Ge₉Sn₂Si (space group Cm, No. 8)
functional: DFT-LDA
remark: doubtful: it includes the strain energy of another functional's geometry
energy relative to the composition-weighted average of Ge₃Si and Ge₃Sn in their Cm forms: 4.540 meV/atom